Computed values

NiFeHTeO6 in P21 by r²SCAN+U → magnetic moment per atom 0.0 μB per atom
Cr3Ni3Pd in P4/mmm, No. 123 by r2SCAN meta-GGA → magnetic moment per atom 0.1 μB per atom